When Ta3GaN (space group Cmcm) is calculated with r²SCAN, the elongation of the Wulff shape is 1.29, the flatness of the equilibrium crystal habit is 1.05, the percentage of total facet area from the dominant form in the equilibrium morphology is 62 %, the area-weighted mean surface energy from the Wulff construction is 2.00 J m⁻², the ΔEf (5 nm particle) is -0.474 eV per atom and the sphericity of the Wulff shape is 0.87.

We ran r²SCAN on Ba3O4 (space group Cmcm) and found that its volume per atom is 19 Å³/atom.